Within r2SCAN+DMFT at 600 K with a fixed double counting, paramagnetic, YMn₂Si₂ (I4/mmm, no. 139) (double counting: fixed, kelvin: 600) is found to have a paramagnet's gap by DMFT of 0.0 eV and a largest instantaneous local moment along one axis by DMFT of 2.54 μB.
Within PBEsol+DMFT at 600 K with a fixed double counting, paramagnetic, Ti2CuSb3 (P-4m2) is found to have a paramagnet's gap by DMFT of 0.0 eV, a mass enhancement by DMFT of 1.23, an electronic heat capacity coefficient γ by DMFT, per formula unit of 15.6 mJ/(mol K²), a largest instantaneous local moment along one axis by DMFT of 1.67 μB and a paramagnet's largest lasting local moment along one axis by DMFT of 0.26 μB.
ScWTc₂ (Fm-3m, no. 225) was studied in r2SCAN+DMFT at 600 K with a fixed double counting, paramagnetic, where its paramagnet's gap by DMFT equals 0.0 eV, its mass enhancement by DMFT equals 1.10, its instantaneous local moment by DMFT equals 1.64 μB and its lasting local moment by DMFT equals 0.13 μB.
Within r2SCAN+DMFT at 600 K with a fixed double counting, paramagnetic, Ir₃Si₂ (P-3m1, no. 164) is found to have a paramagnet's gap by DMFT of 0.0 eV, a mass enhancement by DMFT of 1.05, an electronic heat capacity coefficient γ by DMFT, per formula unit of 2.2 mJ/(mol K²), an instantaneous local moment by DMFT of 1.224 μB and a lasting local moment by DMFT of 0.02 μB.
Within r2SCAN+DMFT at 600 K with a fixed double counting, paramagnetic, YMn₂GeSi (I4mm, no. 107) is found to have a paramagnet's gap by DMFT of 0.0 eV, a largest instantaneous local moment along one axis by DMFT of 2.93 μB and a lasting local moment by DMFT of 2.43 μB.
ZrMn₆Ga₂Sn₄ (P6/mmm, no. 191) was studied in r2SCAN+DMFT at 600 K with a fixed double counting, paramagnetic, where its paramagnet's gap by DMFT equals 0.0 eV, its largest instantaneous local moment along one axis by DMFT equals 3.20 μB and its paramagnet's largest lasting local moment along one axis by DMFT equals 2.83 μB.
Within PBEsol+DMFT at 600 K with a fixed double counting, paramagnetic, RhAl2 (Fd-3m) is found to have a paramagnet's gap by DMFT of 0.0 eV, a mass enhancement by DMFT of 1.05, an electronic heat capacity coefficient γ by DMFT, per formula unit of 2.8 mJ/(mol K²), a largest instantaneous local moment along one axis by DMFT of 1.10 μB and a paramagnet's largest lasting local moment along one axis by DMFT of 0.03 μB.
Ba₃Rh (Immm, no. 71) was studied in PBEsol+DMFT at 600 K with a fixed double counting, paramagnetic, where its paramagnet's gap by DMFT equals 0.0 eV, its mass enhancement by DMFT equals 1.01, its electronic heat capacity coefficient γ by DMFT, per formula unit equals 6.7 mJ/(mol K²), its largest instantaneous local moment along one axis by DMFT equals 0.83 μB and its paramagnet's largest lasting local moment along one axis by DMFT equals 0.01 μB.